First-principles data

compound & symmetry & functional & result & expt. \\
\hline
tetragonal AgCoCaGe & P4/nmm & DFT (r2SCAN) & calcium 3d density of states at the Fermi energy per eV per calcium atom 0.44; cobalt 3d density of states at the Fermi energy per eV per cobalt atom 0.60; silver 4d density of states at the Fermi energy per eV per silver atom 0.034; germanium 4s density of states at the Fermi energy per eV per germanium atom 0.033; germanium 4p density of states at the Fermi energy per eV per germanium atom 0.33 & - \\
tetragonal CoFeHfB$_{2}$ & I$\bar{4}$m2 & DFT (r2SCAN) & total DOS at the Fermi energy calculated with SOC 0.50 per eV per atom; SOC-corrected cohesive energy 6.08 eV per atom & - \\
cubic Ru$_{2}$VHf & Fm$\bar{3}$m & DFT (r2SCAN) & ε′(633 nm) 14; Im(ε) at 633 nm 37 & - \\
PbZn(SO4)2 & R-3 & DFT (r2SCAN) & ⟨V$_{Bader}$⟩(Pb) 20.6 Å³; ⟨V$_{Bader}$⟩(Zn) 8.7 Å³; ⟨V$_{Bader}$⟩(S) 3.4 Å³; ⟨V$_{Bader}$⟩(O) 13.4 Å³ & - \\
monoclinic Ga$_{3}$RbBr$_{8}$ & C2/m & r2SCAN+rVV10 & Br 4p-band center vs. VBM (occupied states) -1.79 eV & - \\
orthorhombic Co$_{5}$ScP$_{3}$ & Pnma & DFT (r2SCAN) & volume per atom 11 A^3/atom & - \\
AgAu6Sn & P-6m2 & DFT (r2SCAN) & absorptive part of the interband relative permittivity at 3 eV 7.6; absorptive part of the interband relative permittivity at 5 eV 4.9 & - \\
K6P6O18·3H2O & P21/m & DFT (r2SCAN) & E above hull 35 meV per atom; crystal binding energy relative to isolated atoms 4.66 eV per atom; ρ 2.44 g/cm^3 & K4P4O12(H2O)2 (amorphous): density = 2.264 g/cm³ (287.65 K, listed as specific gravity) \\
rhombohedral Al$_{6}$Ga$_{12}$Cu & R$\bar{3}$ & DFT (r2SCAN) & absorptive part ε$_{2}$ of the interband dielectric function averaged from 800 to 2500 nm 104 & - \\
hexagonal AlAuMn & P6$_{3}$/mmc & DFT (r2SCAN) & ω$_{p}$ 3.72 eV; v$_{F}$,rms 5.72 ×10⁵ m/s; product of electrical resistivity ρ and carrier mean free path λ 21.7 ×10⁻¹⁶ Ω m²; minimum plasma energy ħω_p 3.25 eV; largest principal value of ω$_{p}$ 4.52 eV; product of bulk resistivity and mean free path (ρ$_{0λ}$) along the optimal axis 15.4 ×10⁻¹⁶ Ω m² & - \\
rhombohedral molybdenum(III) fluoride & R$\bar{3}$c & r2SCAN+U & mean Mo spin magnetic moment including the spin polarization it induces 3 Bohr magnetons & - \\
orthorhombic NiY$_{2}$BaO$_{5}$ & Immm & r2SCAN+U & electron occupation of the 2p subshell per oxygen atom 5.1; O 2p-band center vs. VBM (occupied states) -2.45 eV & - \\
Fe2Co2Al7 & C2/m & DFT (r2SCAN) & modulus of elasticity in shear 90.7 GPa; elastic modulus 223 GPa; negative ratio of transverse to axial strain 0.23; ρ 4.77 g/cm^3; bulk modulus B 137 GPa; universal anisotropy index A^U 0.29 & - \\
orthorhombic ZnCuCsSe$_{2}$ & Cmme & r2SCAN+rVV10 & formation energy from the elements -0.9 eV per atom & - \\
La5Co2Al2 & Pbam & DFT (r2SCAN) & formation energy from the elements -0.2 eV per atom & - \\
orthorhombic Na$_{5}$SbS$_{4}$Cl$_{2}$ & Amm2 & r2SCAN+rVV10 shifted to the HSE06 gap & a-axis refractive index at 589 nm 1.90; refractive index n$_{b}$ at 589 nm 1.93; refractive index for 589 nm light polarised parallel to the c-axis 1.95 & - \\